At the HSE06 level, the B–Mg complex (B_{Si}–Mg_{Si}) in 4H-carborundum (Si(k) and Si(k) sites, total magnetization 3 μ_B (q = 0) and 2 μ_B (q = -1), metastable structure at q = -1) (remark: the spin is unsure; such values missed their lab check) shows an energy released on relaxing charge state 0 from the equilibrium geometry of charge state -1 to its own of 0.29 eV, a Huang–Rhys factor on the q = 0 potential energy surface, starting from the q = -1 structure of 4.4, a ħΩ (charge 0, 0/-1 configuration coordinate) of 55 meV, an energy released on relaxing charge state -1 from the equilibrium geometry of charge state 0 to its own of 0.30 eV, a Huang–Rhys factor on the q = -1 potential energy surface, starting from the q = 0 structure of 4.1 and a ħΩ (charge -1, 0/-1 configuration coordinate) of 62 meV.

According to HSE06 + one-dimensional multiphonon theory, the F–vacancy complex (F_{O}–V_{In}) in bixbyite diindium trioxide (at the In site with 6 O neighbors (average distance 2.19 Å), spin moment 1 μB in the -1 charge state and 0 μB in the -2 charge state) (remark: one charge is never the lowest (negative U); the host also self-traps holes; from an extrapolated curve; other routes probably dominate; such values missed their lab check badly, and real capture can be far faster) has a direct MPE hole capture cross section at room temperature (initial charge -2) of 2.8e-15 cm², a direct MPE hole capture cross section at 150 K (initial charge -2) of 2.1e-15 cm², a direct MPE hole capture cross section at 450 K (initial charge -2) of 4.6e-15 cm², a direct multiphonon hole capture coefficient at room temperature for the defect in charge state -2 of 1.4e-08 cm³/s and an E_a(σ_p) near 300 K, q = -2 before capture of 0.03 eV.

At the r²SCAN+rVV10 level, one CO2 molecule in non-crystalline GeS2 (at the transition state in the bottleneck of one simulation cell, centered 2.53 Å from the nearest atom of the unperturbed glass, shortest contact O···S 2.82 Å) (remark: a learned potential made the glass) shows a net Bader charge on the molecule of -0.06 e, a longest molecular bond length of 1.172 angstrom, a maximum atomic displacement of the glass of 0.78 angstrom and a glass strain energy of 0.28 eV.

According to CCSD(T)//ωB97X-D3(BJ), the oxidative addition reaction IrCl(CO)3 + SiH2Cl2 → IrH(SiHCl2)Cl(CO)3 in the gas phase (remark: the same calculation in ωB97M-V missed its lab check on transition metals' reaction enthalpies) has a ΔH_rxn at 298 K of -72.8 kJ mol⁻¹.